Tb4FeGa12 in Im-3m, (100) surface, ending in Ga over Tb4Ga2 by r2SCAN => E_vac − EF 3.39 eV
CaFe₂Si₂ in I4/mmm, (001) facet, Si termination above 2 Fe by r2SCAN => E_vac − EF 4.75 eV
HoAu₂ in I4/mmm, (001) facet, Au termination above Ho by r2SCAN => E_vac − EF 4.69 eV
TmIr3B2 in P6/mmm, (10-10) surface, ending in B over 2 Ir by r2SCAN => E_vac − EF 5.31 eV
HfSe in P-6m2, (10-11) facet, Se termination above Hf by r2SCAN => E_vac − EF 3.56 eV
ErPtIn in P-62m, (10-10) facet, Er termination above Pt by r2SCAN => E_vac − EF 3.67 eV
Ru₇IrO₁₆ in Immm, (001) facet, RuIrO₄ termination above Ru₂O₄ by r2SCAN => E_vac − EF 4.64 eV
ScCu₂ in I4/mmm, (001) facet, Sc termination above Cu by r2SCAN => E_vac − EF 3.28 eV
V₆O₁₃ in C2/m, (20-1) facet, VO termination above 2 O by r2SCAN => E_vac − EF 4.88 eV
YMn₂Si₂ in I4/mmm, (001) facet, Si termination above 2 Mn by r2SCAN => E_vac − EF 4.63 eV
Zr₂Ni₇ in C2/m, (001) facet, 2 Ni termination above Zr by r2SCAN => E_vac − EF 4.87 eV
NbRh in P2/m, (10-1) facet, Rh termination above Nb by r2SCAN => E_vac − EF 4.33 eV
BiOSe in I4/mmm, (103) facet, half a layer of Bi termination above OSe by r2SCAN => E_vac − EF 5.13 eV
TiFeCoGa in F-43m, (111) facet, Ti termination above Co by r2SCAN => E_vac − EF 3.36 eV
YScAu6 in Pmm2, (010) surface, ending in 2 Au over ScAu by r2SCAN => E_vac − EF 5.05 eV
TiTa₅C₃ in C2/m, (001) facet, half a layer of C termination above Ti by r2SCAN => E_vac − EF 4.54 eV
Fe₉Co₇ in Pm-3m, (110) facet, Fe₅Co₃ termination above Fe₄Co₄ by r2SCAN => E_vac − EF 4.93 eV
Mn₂TaS₆ in C2/m, (10-1) facet, 2 S termination above 4 S by r2SCAN+rVV10 => E_vac − EF 5.55 eV
SrAuZn2Al in Imm2, (011) surface, ending in half a plane of Sr over Al by r2SCAN => E_vac − EF 3.10 eV
MgB₄ in Pnma, (001) facet, 2 B termination above MgB₂ by r2SCAN => E_vac − EF 4.54 eV
ScNi₅ in P6/mmm, (0001) facet, 3 Ni termination above ScNi₂ by r2SCAN => E_vac − EF 4.82 eV
CaCu5-type LaCu₅, (0001) facet, LaCu₂ termination above 3 Cu by r2SCAN => E_vac − EF 3.14 eV
Sc₆Mg₃O in R-3m, (0001) facet, 3 Sc termination above Sc₃Mg₃ by r2SCAN => E_vac − EF 3.69 eV
ZrRhSn in P-62m, (0001) facet, Zr₃Rh termination above Rh₂Sn₃ by r2SCAN => E_vac − EF 3.38 eV
TiW in Pmmn, (011) facet, TiW termination above TiW by r2SCAN => E_vac − EF 3.72 eV
Ba₃InGaSn₂ in Imm2, (101) facet, Ba termination above Sn, Ba, Sn, Ba and In by r2SCAN => E_vac − EF 2.39 eV
Tb2Mo3Si4 in P21/c, (010) surface, ending in TbMo over Si by r2SCAN => E_vac − EF 3.26 eV
HgGaSbTe in R3m, (10-11) facet, Hg termination above Sb by r2SCAN+rVV10 => E_vac − EF 4.02 eV
ScCo₆Ge₄ in P-6m2, (10-10) facet, half a layer of Sc termination above Co by r2SCAN => E_vac − EF 3.86 eV
La₂RuIr₃P₄ in P-4m2, (112) facet, Ir termination above P by r2SCAN => E_vac − EF 3.93 eV
TbV₄Fe₈ in I4/mmm, (101) facet, Fe termination above TbV₂Fe₂ by r2SCAN => E_vac − EF 4.04 eV
Ca₅Bi₃O₁₂ in P-62m, (0001) facet, Bi₂O₄ (out of Bi₃O₆) termination above Ca₅O₆ by r2SCAN => E_vac − EF 5.23 eV